DFT results

Within DFT (r2SCAN), CaPtH6 in R-3m is found to have a density of 5.38 g/cm³ and a cohesive energy of 3.18 eV/atom. perovskite lanthanum titanium trioxide in Pnma was studied in r2SCAN+U, where its largest altermagnetic splitting equals 0.03 eV, its mean altermagnetic splitting equals 0.010 eV and its lead of the best altermagnetic order over the best other equals 2.2 meV per magnetic atom. Within a test of r2SCAN's magnetic order (no splitting calculated), Cu2P2O7 in Fdd2 is found to have a mean altermagnetic splitting in HSE06 of 0.000 eV. A (10-17) slab of MnHfO3 in R-3 was studied in DFT (r2SCAN), where its surface energy equals 0.9 J/m2. LiNbO3-type magnesium metasilicate was studied in DFT (r2SCAN), where its formation energy equals -2.9 eV/atom. As measured, MgSiO3 (I) has a formation enthalpy of -1548.9 kJ/mol (298.15 K, HF solution calorimetry). Mn3ScO6 in P1 was studied in DFT (r2SCAN), where its density equals 4.85 g/cm³, its energy above competing phases equals 113 meV/atom and its cohesive energy equals 5.48 eV/atom. Within r2SCAN+rVV10, LaMg2AsS5 in P-1 is found to have a calculated least direct gap of 1.97 eV. NiAs-type MnSe in P63/mmc was studied in DFT (r2SCAN), where its magnetic moment equals 0.0 μB/atom. Cd5MnO4(OH)7F2 in P3m1 was studied in r2SCAN+rVV10, where its magnetic moment equals 0.0 μB/atom. Within DFT (r2SCAN), HfZr2C in R-3m is found to have a density of 8.36 g/cm³, an energy above competing phases of 41 meV/atom, a cohesive energy of 6.87 eV/atom and a states at Fermi level of 0.48 per eV per atom. CrRu4Ga2Al in R-3m was studied in DFT (r2SCAN) (remark: the magnetic order is undecided), where its magnetic moment equals 0.0 μB/atom. Si2CO6 in Ima2 was studied in r2SCAN+rVV10, where its volume equals 12 Å³/atom. cubic boron nitride was studied in DFT (r2SCAN), where its formation energy equals -1.3 eV/atom. In experiments on it, the formation enthalpy is -266.1 kJ/mol (cubic (c-BN), 298 K). Sr4Ni2O7 in C2/m was studied in DFT (r2SCAN), where its shear modulus equals 60 GPa and its Young's modulus equals 153 GPa. Within hybrid DFT (HSE06), SiB2O5 in P3121 is found to have a calculated band gap of 8.4 eV. Cr6Ru in Cmmm was studied in DFT (r2SCAN), where its volume equals 13 Å³/atom. Sr2Ga2Te5 in C2 was studied in the learned potential PET-MAD, at its own relaxed structure and not DFT's, where its volume in a learned potential, at its own relaxed structure equals 33.92 Å³ per atom, its formation energy in a learned potential, at its own relaxed structures equals -0.990 eV per atom and its energy above rivals in a learned potential, at its own relaxed structures equals 178 meV per atom. MgInO2 in Pnnm was studied in DFT (r2SCAN), where its density equals 4.81 g/cm³, its energy above competing phases equals 152 meV/atom and its cohesive energy equals 4.56 eV/atom. The (130) surface of V4BeC4 in I4/m was studied in DFT (PBEsol), where its surface energy equals 1.8 J/m2. hexagonal GST was studied in r2SCAN+D4, where its volume equals 32 Å³/atom. Within DFT (r2SCAN), BaAlO2(O2) in C2221 (remark: the magnetic order is undecided) is found to have a largest atomic moment of 0.33 μB, a magnetisation of 0.14 T and a lead of parallel spins over the best other order of 0.0 meV per magnetic atom. Within DFT (r2SCAN), MnPdGa in I4mm is found to have a largest atomic moment of 4.08 μB, a magnetisation of 1.13 T, a size of the spin polarisation at Fermi level of 22 % and a lead of parallel spins over the best other order of 10.5 meV per magnetic atom. A (100) slab of MnSnO4 in I41md was studied in r2SCAN+U, where its surface energy equals 1.1 J/m2. Within r2SCAN+rVV10, NiGa2Sb3 in P4/mmm is found to have a formation energy of 0.1 eV/atom. Within DFT (r2SCAN), Ti2MoCr in Pmma is found to have a largest atomic moment of 2.39 μB, a magnetisation of 0.00 T, a size of the spin polarisation at Fermi level of 0.00 % and a lead of parallel spins over the best other order of -214 meV per magnetic atom. Within r2SCAN+rVV10, La2Ni2Te5 in Pbam is found to have a formation energy of -1.0 eV/atom. Ac2FeAlO6 in P4/mbm was studied in r2SCAN+U, where its volume equals 12 Å³/atom. Co2ZnGa in I4/mmm was studied in DFT (r2SCAN), where its density equals 8.94 g/cm³, its cohesive energy equals 3.51 eV/atom and its states at Fermi level equals 0.542 per eV per atom. Within r2SCAN+rVV10, the (100) surface of cristobalite-type BAsO4 in I-4 is found to have an ionization potential of 9.0 eV. Within DFT (r2SCAN), Mg2MnRuN4 in P-1 is found to have a calculated band gap of 0.0 eV. Fe2O3 (ferric oxide) in Cmc21 was studied in the RPA on the spins' coupling (on r2SCAN+U's orbitals), where its lead of parallel spins by the RPA equals -348 meV per magnetic atom. CuNiO3 in R3c was studied in DFT (r2SCAN), where its magnetic moment equals 0.2 μB/atom.